Computed values

crystal; symmetry; system; functional; remark; result
initially bare GaAs(110), after adsorbing 17.7 F per nm²; -; removal of one surface atom as AsF3(g), 1.35 nm² cell; rev-vdW-DF2//r²SCAN+rVV10; "not checked against measurements; a rebuilt layer, which a real surface needn't reach; an upper bound"; removal energy (at the easiest site found, with any ligands taken from the surface) 1.03 eV
a single O adatom on Nb(110); -; -; RPBE; the same calculation in r2SCAN+rVV10 missed its lab check on barriers; hopping diffusion barrier in the easiest direction 0.469 eV
pristine (0001) facet of Co; -; ordered monolayer of the phosphonic acid C12H11O3P (R-PO(OH)2 → RPO3H* + ½ H2, R = biphenyl-4-yl), 3.17 molecules per nm², 1 per cell; rev-vdW-DF2; this kind of calculation missed its lab check; monolayer thickness (from the uncoated surface's top atom to the molecules', not counting H) 9.1 Å
alpha-aluminum(III) oxide; -; point defect Pd_Al, charge -1, spin 1, about C3 symmetry, nucleus: Al with 6 O at 1.89 to 1.95 Å, 2.68 Å from the atom with the most spin; HSE06; the isotropic part lacks core polarization; "principal ²⁷Al hyperfine value (smallest in size) -1.67 MHz; principal ²⁷Al hyperfine value (middle in size) -3.81 MHz; principal ²⁷Al hyperfine value (largest in size) -3.81 MHz"
reaction Ru(acac)2(CO)2* + H* → Ru(acac)(CO)2* + Hacac* on Al/Ru-terminated RuAl(110); -; Hacac: acetylacetone (enol), acac: acetylacetonate; r²SCAN+rVV10//rev-vdW-DF2; "this method puts whole depositions too far uphill; the slab's lower magnetic state isn't used"; reaction energy (each species adsorbed separately) -0.47 eV
pristine molybdenum (100) surface; -; recoil ejection of Mo from the surface, kick 25° from the outward normal at a random open azimuth to the Mo atom, which has 9 Mo-Mo bonds to the surface and is outermost, 0.79 nm² cell at 0 K; r²SCAN molecular dynamics; "this method missed its lab check on differences between elements' cohesive energies; a weaker kick sends it skimming sideways, and might free it in the end"; "threshold recoil energy 8.47 eV; ratio of the threshold recoil energy to the frozen-atom removal energy 1.33"
monoclinic zirconium(IV) oxide; -; C_O–Sc_Zr center, in its lowest form at each charge; r2SCAN; "the supercell may bias an open shell's anisotropy; not checked against measurements"; "lowest principal value of the elastic dipole (positive if it expands the crystal) (charge +1, Fermi level at the valence band top) -0.1 eV; middle principal value of the elastic dipole (positive if it expands the crystal) (charge +1, Fermi level at the valence band top) 2.5 eV; highest principal value of the elastic dipole (positive if it expands the crystal) (charge +1, Fermi level at the valence band top) 7.8 eV"
W(110) with 3.5×10¹⁴ Br/cm² on its terrace; -; etch step *WBr4 + *Br → WBr5(g) (the W is an adatom, and takes Br from the terrace), 1.13 nm² cell; RPBE//r²SCAN+rVV10; "not checked against measurements; other bonds change too"; reaction energy (to the adsorbed products, before desorption) 0.61 eV
hydroxylated monoclinic HfO2(-111), with 2.3 terminal OH and 2.3 bridging OH per nm²; -; "reaction (O)2Hf(NEtMe)2* + H2O → (O)2Hf(NEtMe)(OH)* + HNEtMe (co-reactant's ligand exchange; following O-H* + Hf(NEtMe)4 → O-Hf(NEtMe)3* + HNEtMe and then O-H* + O-Hf(NEtMe)3* → (O)2Hf(NEtMe)2* + HNEtMe; the grafted Hf is bonded to three O of the surface), 1.31 nm² cell"; rev-vdW-DF2//r²SCAN+rVV10; "r2SCAN+rVV10 missed its lab check on barriers; the path ends above the lowest product, and the step's own rise may be far lower"; overall barrier (largest rise from any state to a later one, desorption included) 1.18 eV
amorphous oxide with a metal composition of In:Ga:Zn = 2:1:1; -; "O atom (bonded to 2 In and 2 Zn; 2.47 Å from the defect) at an O vacancy with one H 2.6 Å away (charge -1; as H on metal; the missing O was bonded to 1 In, 1 Ga and 2 Zn; the metals nearest to the vacant site are Ga at 1.6 Å, In at 1.7 Å, Zn at 2.2 Å, Zn at 2.3 Å and Zn at 3.6 Å)"; r2SCAN; "not checked against measurements; a learned potential made the glass; metals trap two of the electrons, and in HSE06 such forms are almost never as stable as charge +1; without the cell's charged background, about 0.2 eV higher per unit of positive charge; with the core hole its sign may differ"; "initial-state O 1s binding-energy shift (relative to its element's mean in the defect-free film) -0.04 eV; initial-state O 1s binding-energy shift (relative to the same atom without the defect) -0.33 eV"
amorphous InZnO_x (In/Zn = 1/1); -; "O atom (bonded to 1 In and 4 Zn; 3.49 Å from the defect) at interstitial H (charge -1; as H on metal; nearest metals Zn at 1.6 Å, Zn at 1.7 Å, In at 3.3 Å, Zn at 3.5 Å and In at 3.6 Å)"; r2SCAN; "such values missed their lab check; a learned potential made the glass; usually not the lowest form at this charge"; "quadrupole coupling C_Q of ¹⁷O -1.39 MHz; field-gradient asymmetry η 0.64"
NbSi2; P6222; Ga migration by the vacancy mechanism, on Si's site, paired with a vacancy of Si; r2SCAN; not checked against measurements; solute-vacancy binding energy (positive if they attract) 0.04 eV
amorphous oxide with a metal composition of In:Ga:Zn = 2:3:1; -; "O atom (neighbours Ga at 1.82 Å (which has 4 O), Ga at 1.88 Å (4 O), In at 2.23 Å (6 O); 1.76 Å from the defect) at an O vacancy (charge +2; the missing O was bonded to 1 In and 2 Ga; nearest metals Ga at 1.9 Å, Ga at 2.3 Å, In at 2.5 Å, In at 3.0 Å and Ga at 3.2 Å)"; HSE06 ΔSCF on r²SCAN geometries; "not checked against measurements; a learned potential made the glass; without the cell's charged background, about 0.2 eV higher per unit of positive charge"; core-level O 1s binding-energy shift (relative to its element's mean in the defect-free film) 0.91 eV
polar Pca2₁ phase of Hf0.5Zr0.5O2 with 6.25 cat.% Ga and 6.25 cat.% P; -; stress-free, one quasi-random Hf14Zr14Ga2P2O64 cell, single domain, axis 1 the long one and 3 along the polarization as counted from fluorite; HSE06; not checked against measurements; "piezoelectric constant d31 -8.5 pm/V; piezoelectric constant d32 -2.4 pm/V; piezoelectric constant d15 -6.7 pm/V; piezoelectric constant d24 6.1 pm/V"
rhombohedral lanthanum aluminium oxide; -; point defect Mn_Al, net spin 4 μB at charge 0 and 5 μB at charge -1; r2SCAN; this method missed its lab check; "transition level above valence band (0/-1) 3.12 eV; transition level below conduction band (0/-1) 1.27 eV"
gaseous ZnEt(nBu); -; name: butyl(ethyl)zinc; G0W0@ωB97X-D3(BJ)//ωB97X-D3(BJ); not checked against measurements; "binding energy of occupied level 8 (counted from the highest, with levels of like energy grouped) 14.2 eV; binding energy of occupied level 9 (counted from the highest, with levels of like energy grouped) 14.6 eV; binding energy of occupied level 10 (counted from the highest, with levels of like energy grouped) 14.8 eV; binding energy of occupied level 11 (counted from the highest, with levels of like energy grouped) 15.9 eV; binding energy of occupied level 12 (counted from the highest, with levels of like energy grouped) 16.3 eV; binding energy of occupied level 13 (counted from the highest, with levels of like energy grouped) 16.4 eV"